Computed values

Formula	Case	Functional	Remark	log10(net TOF / s⁻¹) at 150 °C, without competing reactions	log10(net TOF / s⁻¹) at 250 °C, without competing reactions	log10(net TOF / s⁻¹) at 350 °C, without competing reactions
amorphous HfO2 film surface with an areal OH density of 6.7/nm²	reaction [C6H6N]* + InMe3 → Me* + [C6H6N]InMe2 (InMe3 = trimethylindium) at a full inhibitor layer of aniline (bound by aniline + OH* → C6H6N* + H2O; 4.2 per nm²), less one molecule per cell,, at a gas pressure of 10 Pa, in a 1.19 nm² simulation cell	transition-state theory on HSE06-D3(BJ)//r²SCAN+rVV10	not checked against measurements; from a constrained structure, not a true saddle; one patch of a glass that a learned potential made; the products lie above the transition state; with estimated vibrations	-8.4	-6.3	-5.6